{"compound": "substitutional Mn at the Ni site of the Si-terminated NiSi₂(111)/Ti-terminated TiN(111) coincident-site heterointerface", "system": "A = 0.88 nm² per solute, coincidence lattice of 7:12 surface meshes, azimuthal rotation 10.9°, TiN strained by -2.8% and -2.8%", "method": "r²SCAN", "remark": "not checked against measurements; an idealized interface, with no sites tried inside the TiN; the conductor would break within itself first", "impurity segregation energy to the cleaved TiN face from substitutional solution in bulk NiSi₂ (negative favours segregation) [eV]": 3.01}